Simulation summary

| Crystal | Symmetry | Theory | Result |
|---|---|---|---|
| Al1 O6 Sb1 Yb2 | I4/m | DFT-r2SCAN | nearest-neighbour bond length d(Al–O) 1.91 angstrom; nearest-neighbour bond length d(Sb–O) 2.00 angstrom; nearest-neighbour bond length d(Yb–O) 2.44 angstrom |
| Na2MnCrF7 | P3121 | r²SCAN+U | nearest-neighbour bond length d(Cr–F) 1.89 angstrom; nearest-neighbour bond length d(Mn–F) 2.07 angstrom; nearest-neighbour bond length d(Na–F) 2.15 angstrom |